{"compound": "orthorhombic ordered Cs0.5Rb1.5CoO2", "space_group": "Amm2", "method": "r²SCAN", "lowest q = 0 optical phonon frequency ν_opt (minus sign if imaginary) [cm^-1]": 39.75}
{"compound": "rhombohedral Sn3TeSe8", "space_group": "R-3m", "system": "under +0.75% shear between [11-20] and [0001]", "method": "rVV10", "lowest q = 0 optical phonon frequency ν_opt (minus sign if imaginary) [cm^-1]": 45.92}
{"compound": "SiSn", "space_group": "Cm", "system": "at 6 GPa", "method": "LDA", "lowest q = 0 optical phonon frequency ν_opt (minus sign if imaginary) [cm^-1]": 39.11}
{"compound": "FeGa2Si", "space_group": "P63/mmc", "system": "-3.6% biaxial strain in the (0001) plane, other dimensions held", "method": "PET-OMat-S (machine-learned potential)", "lowest q = 0 optical phonon frequency ν_opt (minus sign if imaginary) [cm^-1]": 110.0}
{"compound": "tetragonal YCoAl5", "space_group": "P4/mmm", "system": "uniaxial [100] strain of +1%", "method": "PBEsol", "lowest q = 0 optical phonon frequency ν_opt (minus sign if imaginary) [cm^-1]": 156.8}
{"compound": "Cd2HgZnSe4", "space_group": "Amm2", "method": "PET-OMAD-S (machine-learned potential)", "lowest q = 0 optical phonon frequency ν_opt (minus sign if imaginary) [cm^-1]": 20.96, "lattice thermal conductivity at 300 K, averaged over x, y and z [W/(m K)]": 1.430, "directionally averaged lattice thermal conductivity at 300 K without isotope scattering [W/(m K)]": 1.442}
{"compound": "hexagonal ordered BCl1.5I1.5", "space_group": "P-6", "system": "at p = 1.5 GPa", "method": "r2SCAN+D3(BJ)", "lowest q = 0 optical phonon frequency ν_opt (minus sign if imaginary) [cm^-1]": 42.67}
{"compound": "trigonal Co2AlGe2", "space_group": "P-3m1", "method": "LDA", "lowest q = 0 optical phonon frequency ν_opt (minus sign if imaginary) [cm^-1]": 155.1}
{"compound": "BaPbZnO2Br2", "space_group": "Cm", "method": "SevenNet-l3i5 (machine-learned potential)", "lowest q = 0 optical phonon frequency ν_opt (minus sign if imaginary) [cm^-1]": 39.05}
{"compound": "orthorhombic ordered RbCuTe0.5Se0.5", "space_group": "Amm2", "method": "r²SCAN", "lowest q = 0 optical phonon frequency ν_opt (minus sign if imaginary) [cm^-1]": 18.54, "orientationally averaged electronic relative permittivity εr,∞": 4.302, "n_avg (long-wavelength limit, mean over directions)": 2.074}
{"compound": "rhombohedral ordered Ga0.4Al0.6P0.4Sb0.6", "space_group": "R3m", "method": "PBEsol", "lowest q = 0 optical phonon frequency ν_opt (minus sign if imaginary) [cm^-1]": 34.97}
{"compound": "orthorhombic CsRb3TeHI", "space_group": "Imm2", "method": "r²SCAN", "lowest q = 0 optical phonon frequency ν_opt (minus sign if imaginary) [cm^-1]": 31.13, "orientationally averaged electronic relative permittivity εr,∞": 3.188, "n_avg (long-wavelength limit, mean over directions)": 1.786}